{"compound": "AsBa3H3P2Zn3", "space_group": "R3", "method": "SG4", "mean electron mass [m_e]": 0.20}
{"compound": "ScInN2", "space_group": "R-3m", "method": "r2SCAN meta-GGA", "mean electron mass [m_e]": 0.73}
{"compound": "Cl4TeW", "space_group": "P-1", "method": "r2SCAN+D3(BJ)", "remark": "doubtful", "mean electron mass [m_e]": 2.50}
{"compound": "CdCs2La2S6Zn", "space_group": "Amm2", "method": "r2SCAN meta-GGA", "mean electron mass [m_e]": 0.40}
{"compound": "MgZnCdHgSe4", "space_group": "I-4", "method": "DFT (PBEsol)", "mean electron mass [m_e]": 0.07}
{"compound": "AsB2Ga2PSb2", "space_group": "C2", "method": "MS-PBEl", "mean electron mass [m_e]": 0.28}
{"compound": "BaFNaS", "space_group": "P4/nmm", "method": "r2SCAN+D3(BJ)-ATM", "mean electron mass [m_e]": 0.42}
{"compound": "KRhSe2", "space_group": "P-3m1", "method": "DFT (PBEsol)", "mean electron mass [m_e]": 0.33}